Calculations on MnRh3B2C2 [P-6m2] (-2.4% uniaxial strain along [0001]) with PBE yield a density of electronic states g(E) within roughly 0.2 eV on either side of the Fermi level of 0.275 states/eV per atom. Calculations on Ag2ZnSnTe4 [Aem2] with SevenNet-0 (machine-learned potential) yield a S-wave velocity of the polycrystalline material of 1.101 km s⁻¹ and a θD from elastic constants of 115.2 K. With PBE+D3(BJ), we obtain for H2TaSbS6 [R3] a volumetric mass density of 4.712 g/cm³, a mean nearest-neighbor separation of 2.007 Å, a length of lattice vector a of 5.903 Å, a unit-cell edge length c of 17.42 Å and an average Sb-site bond length (6 nearest neighbors) of 2.553 Å. With LDA, we obtain for YScGaN3 [Imm2] a computed band gap of 0.85 eV.